Simulation summary

At the r2SCAN+U level, cubic TaCoSr2O6 (Fm-3m) shows a first-order pressure coefficient of the electronic gap of 19.8 meV/GPa, a computed volume deformation potential of the band gap aV of -3.77 eV and a K of 191 GPa.
At the DFT-r2SCAN level, LiLaTh2N4 (Cmcm) shows a first-order pressure coefficient of the electronic gap of -54.4 meV/GPa, a computed volume deformation potential of the band gap aV of 6.75 eV, a computed change in the smallest direct energy gap per unit volumetric strain of 7.52 eV and a K of 124 GPa.
According to r2SCAN+rVV10, tetragonal NbRb2OCl5 (I4mm) has a first-order pressure coefficient of the electronic gap of -75.2 meV/GPa, a computed volume deformation potential of the band gap aV of 1.31 eV, a computed change in the smallest direct energy gap per unit volumetric strain of 1.36 eV and a K of 17.4 GPa.
According to DFT-r2SCAN, monoclinic strontium orthogermanate (Sr2GeO4) (P21/c) has a first-order pressure coefficient of the electronic gap of 74.2 meV/GPa, a computed volume deformation potential of the band gap aV of -6.48 eV, a computed change in the smallest direct energy gap per unit volumetric strain of -6.47 eV and a K of 87.3 GPa.
According to DFT-r2SCAN, rhombohedral Pb8InRb5 (R-3m) has a first-order pressure coefficient of the electronic gap of -214 meV/GPa, a computed volume deformation potential of the band gap aV of 2.88 eV, a computed change in the smallest direct energy gap per unit volumetric strain of 3.09 eV and a K of 13.5 GPa.
According to DFT-r2SCAN, monoclinic CeK2Si6O15 (C2/c) has a first-order pressure coefficient of the electronic gap of 59.6 meV/GPa, a computed volume deformation potential of the band gap aV of -2.69 eV, a computed change in the smallest direct energy gap per unit volumetric strain of -2.69 eV and a K of 45.0 GPa.
According to r2SCAN+rVV10, orthorhombic C2H2Cl2N2PbS2 (P212121) has a first-order pressure coefficient of the electronic gap of -153 meV/GPa, a computed volume deformation potential of the band gap aV of 2.92 eV and a K of 19.2 GPa.
According to r2SCAN+rVV10, triclinic C10H12AgF3N2O2 (P-1) has a first-order pressure coefficient of the electronic gap of -129 meV/GPa, a computed volume deformation potential of the band gap aV of 2.35 eV, a computed change in the smallest direct energy gap per unit volumetric strain of 2.34 eV and a K of 18.3 GPa.